Crystal & Space group & Theory & Result & measured \\
\hline
Y$_4$Bi$_3$As & Cmmm, no. 65 & r2SCAN+rVV10 & Fermi-level DOS projected onto Y 4d orbitals (per eV per Y atom) 0.14; Fermi-level DOS projected onto Bi 6s orbitals (per eV per Bi atom) 0.00; Fermi-level DOS projected onto Bi 6p orbitals (per eV per Bi atom) 0.095; Fermi-level DOS projected onto As 4s orbitals (per eV per As atom) 0.001; Fermi-level DOS projected onto As 4p orbitals (per eV per As atom) 0.058 & - \\
Ta$_2$RuRh & C2/m, no. 12 & r2SCAN & product of resistivity and electron mean free path along the least favourable axis 26.3 ×10⁻¹⁶ Ω m² & - \\
Y$_3$Ag$_3$Al$_8$ & Immm, no. 71 & r2SCAN & CIELAB lightness L* 81; a* (CIELAB colour) 2; CIE 1976 b* coordinate -1; CIE 1976 a,b chroma 2 & - \\
CuAsTeO6 & P-31c & r2SCAN+U & interband ε$_2$ at 0.5 eV 0.45; interband ε$_2$ at 0.75 eV 0.95; interband ε$_2$ at 1 eV 1.3; interband ε$_2$ at 1.25 eV 1.8; interband ε$_2$ at 1.5 eV 1.6; interband ε$_2$ at 2 eV 2.1 & - \\
C$_{12}$H$_{11}$ClN$_4$O$_2$Pd & C2/m, no. 12 & r2SCAN+rVV10 & V/N 10.0 Å^3/atom & - \\
C$_{22}$H$_{32}$CuF$_2$N$_4$O$_6$ & P$\bar{1}$, no. 2 & r2SCAN+rVV10 & electron DOS mass m$_{de}$ 13 m₀; electron effective density of states (Nc) at room temperature 1.1e+21 cm⁻³; energy distance to the next-lowest conduction band with the same spin orientation 0.99 eV; separation between the spin-up and spin-down conduction band minima 1.01 eV; hole DOS effective mass 11 m₀; N$_V$ (300 K) 9.1e+20 cm⁻³ & - \\
Bi3MoO7 & C2 & r2SCAN+U & slope of ln(magnetic moment) vs. ln(volume) 0.03; bulk modulus under hydrostatic loading 95.8 GPa & - \\
MgMnCu$_4$In$_2$ & P4/mmm, no. 123 & r2SCAN & hyperbolic bandwidth 0.00 eV; absorptive part ε$_2$ of the interband dielectric function averaged from 800 to 2500 nm 24 & - \\
C$_8$H$_{18}$N$_2$NiO$_6$ & P2$_1$, no. 4 & HSE06 & theoretical bandgap energy 5.75 eV & - \\
MgPd$_8$Al$_2$ & Immm, no. 71 & r2SCAN & product of resistivity and electron mean free path along the least favourable axis 23.4 ×10⁻¹⁶ Ω m² & - \\
Ba2Ag4Sn3Bi & P-4m2 & r2SCAN & V/N 27.5 Å^3/atom & - \\
La2BrCl5 & Pm & r2SCAN+rVV10 shifted to the HSE06 gap & zero-frequency electronic refractive index 1.91; high-frequency dielectric constant 3.63; refractive index at a wavelength of 589 nm 1.94; zero-frequency electronic birefringence Δn(0) 0.044; optical anisotropy Δn (589 nm) 0.048; Abbe number 36 & - \\
SrNiPt & P6$_3$/mmc, no. 194 & r2SCAN & Fermi-level DOS projected onto Sr 4d orbitals (per eV per Sr atom) 0.073; Fermi-level DOS projected onto Ni 3d orbitals (per eV per Ni atom) 0.49; Fermi-level DOS projected onto Pt 5d orbitals (per eV per Pt atom) 0.24 & - \\
Ca$_3$MgO$_4$ & Pmmm, no. 47 & HSE06 & theoretical smallest direct gap 5.71 eV; theoretical E$_g$ (with SOC) 5.62 eV & - \\
CdSnGeO$_5$ & C2/c, no. 15 & r2SCAN & m$_h$* along [10$\bar{1}$] 2.7 m₀; hole effective mass along a direction 4° from [101] 6.3 m₀ & - \\
FePt$_3$ & P6$_3$/mmc, no. 194 & r2SCAN & modulus of rigidity 73.1 GPa; modulus of elasticity in tension 199 GPa; Poisson's ratio ν 0.36; theoretical density 18.1 g/cm^3; bulk modulus under hydrostatic loading 243 GPa; universal elastic anisotropy (A$_U$) 0.34 & FePt3 (isoferroplatinum, Pm-3m): density = 18.42 g/cm³ (calculated from X-ray cell) \\